Within r2SCAN ΔSCF on r2SCAN+rVV10 geometries, a surface Zn atom (bonded to 3 O; 1.6 Å below the adsorbate-free surface's top heavy atom; one of 2 alike) beside intact adsorbed aniline on hydroxylated (0001) slab of wurtzite ZnO (bridging OH: 5.6 nm⁻²) (coverage 0.92 per nm²) (remark: the slab has an unscreened polarization field; the slab's own field lowers the top's lines by roughly 0.2 eV against the substrate's; a bond of the surface opens) is found to have a core-level Zn 2p3/2 binding-energy shift (relative to the substrate's own line) of 0.73 eV and an initial-state part of the Zn 2p3/2 shift (relative to the substrate's own line) of 0.83 eV.